First-principles data

PET-OMat-S (machine-learned potential) run on La₃YBi₄ intermetallic [Cmmm], +2.25% shear, axes [100] and [001] (remark: without LO-TO splitting) finished: highest zone-center phonon = 140 cm-1